First-principles data

With DFT (PBEsol), we obtain for Si substituting for Ga in Sc2Ag3Ga2 (C2/m) (1 in 8) a substitution energy of -0.12 eV. With PET-OMat-S (machine-learned potential), we obtain for a La dopant on a Ca site (LaCa) (next to 1 Ca, 12 Pt and 3 Sr) in ordered Sr0.25Ca0.75Pt2 (Cm) (1 out of 9) a substitution energy of -0.46 eV.